DFT results

## bare wurtzite ZnO(10-10), ordered monolayer of the phosphonic acid C2H7O3P (R-PO(OH)2 → RPO3H* + H*, R = ethyl, H* on a surface anion), 2.98 molecules per nm², 1 per cell
BEEF-vdW on rev-vdW-DF2 geometries results
remark: not checked against measurements
ΔE_rxn per molecule (vs uncoated surface + gas, negative if favourable): -3.06 eV

## Pt(111) (clean surface), ordered monolayer of the phosphonic acid C4H11O3P (R-PO(OH)2 → RPO3H* + ½ H2, R = butyl), 3.75 molecules per nm², 1 per cell
optB88-vdW on rev-vdW-DF2 geometries results
remark: not checked against measurements
ΔE_rxn per molecule (vs uncoated surface + gas, negative if favourable): -1.35 eV